Simulation summary

BaPbS2 [P2_1/c, #14] / r²SCAN+rVV10 / net magnetic moment μ 0.00 μB per atom
Al8CO4N4 [P3, #143] / DFT (r2SCAN) / net magnetic moment μ 0.00 μB per atom
germanium disulphide (GeS2) [P4_2/nmc, #137] / r²SCAN+D4 / net magnetic moment μ 0.00 μB per atom
Ta6NbPdS [P4/nmm] / rev-vdW-DF2 / net magnetic moment μ 0.00 μB per atom
NiPt2Sn6 [P4bm, #100] / DFT (r2SCAN) / net magnetic moment μ 0.00 μB per atom
IrOs2O6 [Pbcn, #60] / DFT (r2SCAN) / net magnetic moment μ 0.00 μB per atom
ZnBe4Se4S [P2_1, #4] / r²SCAN+rVV10 / net magnetic moment μ 0.00 μB per atom
ordered Hf2IrPdSnSb0.5As0.5 [R3m, #160] / DFT (r2SCAN) / net magnetic moment μ 0.00 μB per atom
Ba3GeNb32O56 [P1, #1] / DFT (r2SCAN) / net magnetic moment μ 0.00 μB per atom
NaBi4S7 [P-3m1, #164] / r²SCAN+rVV10 (remark: the magnetic order is undecided) / net magnetic moment μ 0.06 μB per atom
NaCuMgSnS4 [Pc, #7] / hybrid DFT (HSE06) / net magnetic moment μ 0.00 μB per atom
ordered Cd0.2Zn0.8S [P3m1, #156] / r²SCAN+rVV10 / net magnetic moment μ 0.00 μB per atom
Mn4Fe6Hg3 [P-4m2, #115] / DFT (r2SCAN) / net magnetic moment μ 0.00 μB per atom
PbCdBr4 [P2/c] / r²SCAN+rVV10 / net magnetic moment μ 0.00 μB per atom
Sr2La4Al6O16(O2) [Pm, #6] / DFT (r2SCAN) / net magnetic moment μ 0.00 μB per atom
Ag23Hg(AsO4)7(SO4) [C2, #5] / DFT (r2SCAN) / net magnetic moment μ 0.00 μB per atom
Y2AgAuO4 [P-6m2, #187] / DFT (r2SCAN) / net magnetic moment μ 0.00 μB per atom
Ta3CrC4 [R-3m, #166] / DFT (r2SCAN) (remark: the magnetic order is undecided) / net magnetic moment μ 0.30 μB per atom
BaLu2O4 [Pnma, #62] / hybrid DFT (HSE06) / net magnetic moment μ 0.00 μB per atom
TiW3C4 [R-3m, #166] / DFT (r2SCAN) / net magnetic moment μ 0.00 μB per atom
Zr2GeO6 [P2/c, #13] / DFT (r2SCAN) / net magnetic moment μ 0.00 μB per atom
TbCu2Tl [Fm-3m] / DFT-PBEsol (remark: 4f moments left out) / net magnetic moment μ 0.00 μB per atom
BaSrBiScO6 [R3, #146] / DFT (r2SCAN) / net magnetic moment μ 0.00 μB per atom
AgCuZnSiS4 [Pc] / hybrid DFT (HSE06) / net magnetic moment μ 0.00 μB per atom